Computed values

| formula | case | functional | remark | result |
|---|---|---|---|---|
| single gas-phase pair of neutral Si and Rb atoms | lowest state found, E(AB) − E(A) − E(B) | scalar-relativistic Hartree-Fock | not checked against measurements | interaction energy ΔE_int at 1.1 Å 80.99 eV; interaction energy ΔE_int at 1.2 Å 56.06 eV; interaction energy ΔE_int at 1.3 Å 38.84 eV; interaction energy ΔE_int at 1.4 Å 27.13 eV; interaction energy ΔE_int at 1.5 Å 19.21 eV; interaction energy ΔE_int at 1.6 Å 13.83 eV |
| single gas-phase pair of neutral Zn and Sn atoms | lowest state found, E(AB) − E(A) − E(B) | scalar-relativistic PBE0 | not checked against measurements | interaction energy ΔE_int at 2.2 Å -0.027 eV; interaction energy ΔE_int at 2.4 Å -0.568 eV |
| an isolated pair of neutral Ge and Hg atoms | lowest electronic state found, relative to the separate atoms | scalar-relativistic ωB97M-V | not checked against measurements | interaction energy ΔE_int at 0.8 Å 546.4 eV; interaction energy ΔE_int at 0.9 Å 340.2 eV; interaction energy ΔE_int at 1 Å 214.8 eV; interaction energy ΔE_int at 1.1 Å 135.0 eV; interaction energy ΔE_int at 1.2 Å 85.32 eV; interaction energy ΔE_int at 1.3 Å 54.34 eV |
| an isolated pair of neutral Na and Rb atoms | lowest electronic state found, relative to the separate atoms | scalar-relativistic MP2 | not checked against measurements | interaction energy ΔE_int at 0.5 Å 859.7 eV; interaction energy ΔE_int at 0.6 Å 503.2 eV; interaction energy ΔE_int at 0.7 Å 296.9 eV; interaction energy ΔE_int at 0.8 Å 182.1 eV; interaction energy ΔE_int at 0.9 Å 118.1 eV; interaction energy ΔE_int at 1 Å 80.53 eV |
| single gas-phase pair of neutral Ne and Hg atoms | lowest state found, E(AB) − E(A) − E(B) | scalar-relativistic PBE0 | not checked against measurements | interaction energy ΔE_int at 1.2 Å 43.89 eV; interaction energy ΔE_int at 1.3 Å 28.74 eV; interaction energy ΔE_int at 1.4 Å 18.98 eV; interaction energy ΔE_int at 1.5 Å 12.67 eV; interaction energy ΔE_int at 1.6 Å 8.558 eV; interaction energy ΔE_int at 1.8 Å 4.033 eV |
| an isolated pair of neutral Ni and Rh atoms | lowest electronic state found, relative to the separate atoms | scalar-relativistic Hartree-Fock | not checked against measurements | interaction energy ΔE_int at 0.7 Å 560.5 eV; interaction energy ΔE_int at 0.8 Å 322.3 eV; interaction energy ΔE_int at 0.9 Å 194.4 eV; interaction energy ΔE_int at 1 Å 121.2 eV; interaction energy ΔE_int at 1.1 Å 77.03 eV; interaction energy ΔE_int at 1.2 Å 49.57 eV |
| single gas-phase pair of neutral Sb and Hf atoms | lowest state found, E(AB) − E(A) − E(B) | scalar-relativistic Hartree-Fock | not checked against measurements | interaction energy ΔE_int at 0.9 Å 447.9 eV; interaction energy ΔE_int at 1 Å 287.2 eV |
| an isolated pair of neutral Al and Sn atoms | lowest electronic state found, relative to the separate atoms | scalar-relativistic r²SCAN | not checked against measurements | interaction energy ΔE_int at 0.6 Å 713.9 eV; interaction energy ΔE_int at 0.7 Å 443.8 eV; interaction energy ΔE_int at 0.8 Å 277.3 eV; interaction energy ΔE_int at 0.9 Å 171.3 eV; interaction energy ΔE_int at 1 Å 108.0 eV; interaction energy ΔE_int at 1.1 Å 69.77 eV |